Computed values

1. GaAgMg₂SeO₃ (Cm, No. 8): DFT (r2SCAN) mean distance between the oxygen site and the 4 closest atoms 2.085 Å